Simulation summary

When the B_i defect in low quartz (SiO2) (charge +1, C1 symmetry, atom: the defect's B, with 3 O as neighbours) is calculated with r2SCAN (remark: the structure may be metastable in r2SCAN), the largest eigenvalue of the on-site force-constant matrix (all other atoms held fixed) is 73.7 eV/Å², the on-site force constant along the intermediate principal axis (all other atoms fixed) is 36.1 eV/Å² and the minimum principal value of the onsite force-constant tensor Φii (all other atoms clamped) is 12.2 eV/Å².

When an O atom (bonded to 2 In and 1 Zn; 3.24 Å from the defect) at an O vacancy (charge 0; the missing O was bonded to 1 Ga and 3 Zn; nearest metals Zn at 1.5 Å, Ga at 1.5 Å, Zn at 2.0 Å, Zn at 2.3 Å and Zn at 3.4 Å) in amorphous In-Ga-Zn-O (In:Ga:Zn = 1:3:6) is calculated with r2SCAN (remark: not checked against measurements; a learned potential made the glass; with the core hole its sign may differ), the initial-state O 1s core-level binding energy shift relative to the O average in the defect-free film is 0.02 eV and the O 1s binding energy shift without final-state effects, relative to the same atom in the absence of the defect is 0.23 eV.

When neighbouring Al_B + V_N pair in unsupported monolayer h-BN is calculated with r2SCAN+rVV10 (remark: such values missed their lab check), the (+/0) charge transition level above the VBM is 1.17 eV, the charge-state transition energy E(+1/0) on the absolute vacuum scale is -4.87 eV, the (0/-) charge transition level above the VBM is 3.85 eV and the charge-state transition energy E(0/-1) on the absolute vacuum scale is -2.19 eV.

When perovskite (BaTiO3)_8 containing 5 substitutional Ca at Ba positions (1 SQS, SG Pmm2, stress = 0, pseudocubic a ≤ b ≤ c) is calculated with r2SCAN+rVV10 (remark: not checked against measurements; the perovskite cell's tilts and polarity may come from its cation order), the average bond angle at the anions bridging octahedra is 163.2 °.

We ran r2SCAN ΔSCF on r2SCAN+rVV10 geometries on a surface O atom (bonded to 2 Al, and to N of the adsorbate; accepting an H bond from O; 0.1 Å below the adsorbate-free surface's top heavy atom) beside reacted NH (turned into NH2 (with H from the slab, on O)) on hydroxylated α-Al2O3(0001) slab carrying 15.3 bridging OH groups per square nanometer of surface (at a coverage of 0.73/nm²) (remark: other products may be lower) and found that its O 1s XPS peak position on a binding-energy scale zeroed at the adsorbate-free surface's vacuum level and calibrated with one measured line is 536.14 eV, its XPS chemical shift of O 1s from the substrate component is 1.90 eV, its O 1s initial-state shift vs. the substrate line is 1.33 eV and its final-state (screening) contribution to the O 1s binding energy shift from the substrate line is 0.57 eV.

We ran r2SCAN+rVV10 on a single W adatom on Mn-substituted Cu(100) (Mn in 1/4 of the top layer) (remark: this method missed its lab check on metal adatoms; the adatom is metastable, as it's lower once it enters or rearranges the surface; functionals disagree on its spin; the added element's arrangement is assumed) and found that its adatom adsorption energy, E_ads = E(slab+atom) − E(slab) − E(atom) is -4.081 eV.

When the gas-phase dissociation SnMe2Et → SnMe2 + C2H5 is calculated with B2GP-PLYP-D3(BJ)//ωB97X-D3(BJ) (remark: not checked against measurements), the BDE(0 K) is 1.42 eV.

We ran LAK on Ru4Al3B2 (space group P4/mmm) (r2SCAN-relaxed structure) and found that its ⟨vF⟩ is 5.10 ×10⁵ m/s.

When the reaction O-[C4H12NSi]* + HfCp(NMe2)3 → O-Hf(C5H5)(NMe2)2* + [C4H12NSi]NMe2 (HfCp(NMe2)3 = (cyclopentadienyl)tris(dimethylamido)hafnium) at a full inhibitor layer of bis(dimethylamino)dimethylsilane (bound by SiMe2(NMe2)2 + H* → SiC4H12N* + C2H7N; 1.7 per nm²) on amorphous HfO2 with 6.7×10¹⁴ OH/cm² (1.19 nm² supercell) is calculated with optB88-vdW//r2SCAN+rVV10 (remark: not checked against measurements; a higher saddle may lie on the way; an unconfirmed saddle; one patch of a glass that a learned potential made; other bonds change too), the transition-state energy referenced to the reactants at infinite separation is 1.04 eV and the activation energy from the adsorbed state is 2.05 eV.

When pseudomorphic W/Nb(110) (3-ML overlayer) is calculated with r2SCAN+rVV10, the Φ is 4.76 eV, the min. distance, first deposited layer to substrate niobium atoms is 2.77 angstrom, the first-layer Bader charge per atom is -0.26 e, the top-layer spin magnetic moment per atom (Hirshfeld, absolute value) is 0.00 Bohr magnetons and the surface-layer d-band centre with respect to the Fermi level is 0.14 eV.

We ran optB88-vdW//rev-vdW-DF2 on HCOO/Ru(10-15) (remark: the same calculation in rev-vdW-DF2 missed its lab check) and found that its E_form (ref. H2O(g), CH4(g), H2(g)) is -0.08 eV.

We ran r2SCAN on Ta at the Σ9 (221)[1-10] symmetric tilt grain boundary in bcc Mo (substituting for Mo 1.1 Å from the boundary plane, one solute atom per 0.89 nm²) (remark: this method missed its lab check) and found that its ΔE_seg (bulk Mo substitutional reference, negative = exothermic segregation) is -0.03 eV.

We ran transition-state theory on rev-vdW-DF2//r2SCAN+rVV10 on the reaction C11H19O2* + H2 → Hthd + H* at a full inhibitor layer of 2,2,6,6-tetramethyl-3,5-heptanedione (enol) (bound by Hthd + NH2* → C11H19O2* + NH3; 1.7 per nm²) on amorphous Si3N4 with surface densities of 4.3 NH2 and 4.3 NH per nm² (1.16 nm² slab cell, gas phase at 10 Pa) (remark: r2SCAN+rVV10 missed its lab check on layers' densities and losses; its edge-sharing tetrahedra may be unusually reactive; one patch of a glass that a learned potential made; the slab has a lower form) and found that its activation energy from the local Arrhenius slope for gaseous product desorption at 250 °C is 0.62 eV and its log10 k in s⁻¹ for the product desorption step at 250 °C is 12.3.

When the (C_i–In_Si) defect complex in Si (q = -1, point group Cs) is calculated with HSE06 at r2SCAN's lattice, the average distance between the defect C and its 3 neighbouring Si atoms in a supercell of 64 lattice sites sampled at a single k-point is 1.766 angstrom.

When a Ga atom (neighbours O at 1.87, 1.88 and 1.89 Å; nearest metal Zn at 2.90 Å; 1.75 Å from the defect) with the most spin in its sphere at an O vacancy (charge +1; the missing O was bonded to 2 Ga and 2 Zn; nearest metals Zn at 1.6 Å, Ga at 1.8 Å, Ga at 2.3 Å, Zn at 2.4 Å and Ga at 3.4 Å) in amorphous In-Ga-Zn-O (In:Ga:Zn = 1:3:2) is calculated with HSE06 on r2SCAN geometries (remark: not checked against measurements; a learned potential made the glass; this method's Ga and In couplings were 30 to 70% too small in two measured radicals; the isotropic part lacks core polarization; this form is never the stable one in HSE06), the Ga-69 isotropic HFCC is 2275 MHz, the smallest-magnitude principal value of the ⁶⁹Ga hyperfine tensor is 2206 MHz, the ⁶⁹Ga hyperfine tensor eigenvalue of second-largest magnitude is 2210 MHz and the principal value of A(⁶⁹Ga) with the largest magnitude is 2408 MHz.

When the etch step (*Ge)2GeCl2 → the surface without it + GeCl2(g) (GeCl2 leaving; once the site has reacted with 1 Cl2) on Si0.5Ge0.5(100)-(2×1), with one Cl on each dimer atom (at a site where one Ge atom starts bonded to Cl at 2.14, Cl at 2.25, Ge at 2.43, Ge at 2.53 Å, 1.22 nm² cell) is calculated with rev-vdW-DF2//r2SCAN+rVV10 (remark: not checked against measurements; includes the strain of a crowded layer; one random arrangement of the alloy), the reaction energy to the adsorbed products, before desorption is -0.04 eV.

When an isolated [111] nanowire with a diameter of 0.96 nm, made of RhAl (space group Pm-3m) (28-atom Al14Rh14 repeat unit) is calculated with r2SCAN (remark: not checked against measurements), the energy per atom relative to the bulk crystal at 0 K is 0.825 eV per atom and the excess energy per unit nominal surface area at 0 K is 2.39 J/m^2.

We ran r2SCAN on wurtzite-structure AlN containing 25 at.% magnesium and 12.5 at.% tantalum relative to total cations ((0001) thin film under +1% biaxial strain, one quasirandom Al30Mg12Ta6N48 supercell, monodomain state) (remark: not checked against measurements) and found that its e33 piezoelectric coefficient is 2.28 C/m2, its e31 piezoelectric coefficient is -0.48 C/m2, its e15 piezoelectric coefficient is -0.18 C/m2 and its effective piezoelectric stress coefficient e31,f of a clamped film is -1.69 C/m2.

When the reaction Al(CH3CH(CH2)CH3)2(hfac)* → Al(CH3CH(CH2)CH3)2* + hfac* on Al-terminated θ-CuAl2(001) (hfac: hexafluoroacetylacetonate) is calculated with rev-vdW-DF2 (remark: DFT didn't follow the whole path), the Al-O bond length in the transition state (breaking bond) is 2.45 angstrom, the imaginary frequency of the transition state (magnitude, rigid slab) is 65 cm-1, the transition-state net Bader charge of the adsorbate is -2.28 e and the zero-point energy correction to the forward activation energy is -0.05 eV.

When the aqueous cleavage of the Si-O bond of Si(OH)-O at a corner of the cube Si8O12, whose other corners bear H (a cluster model of SiO2) by F⁻ (3 extra explicit H2O, [etchant] = 1 M, associative pathway) is calculated with ωB97M-V/SMD//B3LYP-D4 (remark: this method missed its lab check), the ΔEel(separated reactants → reactant complex) is -93.5 kJ/mol, the electronic energy of the Si–F bond-forming first transition state with respect to the separated reactants is 40.5 kJ/mol, the electronic energy of the adduct intermediate relative to the separated reactants is -83.5 kJ/mol, the electronic energy of TS2 (Si-O bond cleavage) relative to the separated reactants is -17.5 kJ/mol and the electronic energy of the post-reaction complex with respect to the separated reactants is -45.2 kJ/mol.

We ran rev-vdW-DF2 on SiN(CH3)2 adsorbed on Si-terminated TaSi2(10-12) and found that its net Bader charge of the adsorbate is -0.10 e, its adsorption-induced work function shift Δφ for a surface area of 1.53 nm² per adsorbate is -0.49 eV and its top harmonic vibrational frequency of the adsorbed species is 3013 cm-1.

We ran PBEsol ΔSCF on HSE06 geometries on an In atom (bonded to 5 O at 2.05 to 2.20 Å; 3.5 Å from the defect's centre; 6.6 Å into the amorphous In3GaZn2O8 from the interface) at an O vacancy with added 2 H (charge +4; 5.7 Å into the amorphous In3GaZn2O8 from the interface) in a stack of amorphous Al2O3 on amorphous In3GaZn2O8 (remark: atoms' shifts narrowly missed their lab check; one small model of the interface; includes a wider rearrangement of the stack; the passivant doesn't stay bonded at the defect; the defect has rebonded away from its first site) and found that its ΔBE (In 3d, same atom, with defect minus without) is 1.38 eV, its initial-state In 3d binding energy shift relative to the same atom in the defect-free structure is 1.39 eV and its ΔEB^final(In 3d), screening term only, vs. the same atom without the defect is -0.01 eV.

When SiHCl2 adsorbed on Ni/Si-terminated NiSi(111) precovered with 1.9 acac per nm² (1.54 nm² cell, acac: acetylacetonate) is calculated with rev-vdW-DF2, the d_min(Si_ads-Si_surf) is 2.39 angstrom, the Cl–Si bond length in the adsorbate is 2.10 angstrom and the Si–H bond length in the adsorbate is 1.49 angstrom.

We ran PW6B95-D3(BJ)//ωB97X-D3(BJ) on the gas-phase abstraction Ru(EtCp)2 + H → Ru(cyclo[C(CH2CH2)CHCHCHCH])(EtCp) + H2 (remark: the same calculation in ωB97M-V missed its lab check on activation energies) and found that its H(TS) − H(separated reactants) at 298 K on the doublet (S = 1/2) surface is 26.0 kJ/mol.

When the Ge_Te defect in ZnTe (growth conditions chosen to minimise the dopant's formation energy, chemical potentials of 0 eV (Ge) and -1.07 eV (Te) referenced to the elements) is calculated with r2SCAN+rVV10 with HSE06 band edges (remark: not checked against measurements), the energy of formation for net charge +1 with the electron chemical potential at the VBM is 1.88 eV, the energy of formation for net charge 0 with the electron chemical potential at the VBM is 2.13 eV and the energy of formation for net charge -2 with the electron chemical potential at the VBM is 3.98 eV.

When the reaction O(surface) + Cl2(g) → 2 Cl(surface) + 1/2 O2(g) on initially bare rutile TiO2(110), after replacing 7.8 O per nm² by 2 Cl each (1.15 nm² cell) is calculated with HSE06//r2SCAN+rVV10 (remark: not checked against measurements; a rebuilt layer, which a real surface needn't reach; sensitive to the slab's thickness), the mean reaction energy between zero coverage and this coverage is 0.68 eV.

When the reaction O-H* + Si(OEt)4 → O-Si(OEt)3* + EtOH (first ligand exchange) on a-InGaZnO4 surface, OH coverage 6.9 nm⁻² (1.16 nm² surface cell) is calculated with r2SCAN+rVV10 (remark: one patch of a glass that a learned potential made), the length of the newly formed Si-O bond in the product is 1.60 angstrom.

We ran ωB97M-V//ωB97X-D3(BJ) on gaseous TiCl4(SMe2) (name: tetrachloro(dimethyl sulfide)titanium) (remark: not checked against measurements; far from the other functionals) and found that its electron affinity E(optimized neutral) − E(optimized anion) is 2.96 eV and its vertical photodetachment energy of the anion is 3.33 eV.

We ran HSE06 on interstitial As in zinc-blende AlP (space group F-43m) (with the pure elements as reservoirs) (remark: a lower state may be missing; not checked against measurements) and found that its formation energy with the Fermi level at midgap is 3.86 eV, its lowest-formation-energy charge state at midgap is 1 e, its energy of formation for net charge +1 with the electron chemical potential at the VBM is 2.72 eV, its energy of formation for net charge 0 with the electron chemical potential at the VBM is 4.05 eV and its energy of formation for net charge -1 with the electron chemical potential at the VBM is 5.47 eV.

We ran r2SCAN on r2SCAN+rVV10 geometries on the reaction P-O + H2 → P-H + H-O of one molecule with one P-O bond in glassy phosphosilicate network of composition Si32P4O74 with 0.125 P atoms per Si (lowest-lying among such bonds considered) (remark: the same calculation in r2SCAN+rVV10 missed its lab check on reaction energies; the glass is a bond-switching model) and found that its reaction energy relative to the gas-phase molecule and the pristine glass (negative = exothermic) is -0.06 eV.

We ran HSE06 on N substituting for O in free-standing monolayer SnO (remark: such sites, shapes and spins missed their lab check) and found that its net spin magnetic moment (q = +1) is 0.0 Bohr magnetons, its nearest-neighbor distance of the N atom (to Sn) in the +1 charge state is 1.99 angstrom, its Bader charge on N (q = +1) is -1.55 e, its net spin magnetic moment (q = 0) is 1 Bohr magnetons, its nearest-neighbor distance of the N atom (to Sn) in the 0 charge state is 2.13 angstrom and its Bader charge on N (q = 0) is -1.53 e.

We ran PBE0-D3(BJ)//ωB97X-D3(BJ) on the gas-phase reaction MoO2Br2 + B(OH)(OSiH3)2 → MoO2(OB(OSiH3)2)Br + HBr (second reactant: a molecular model of boron's hydroxyl; surface modeled: silica) (remark: not checked against measurements; another of the model's groups binds in the highest saddle, which may lie too low) and found that its enthalpy of activation at 298 K (singlet pathway, from separated reactants) is 51.4 kJ/mol.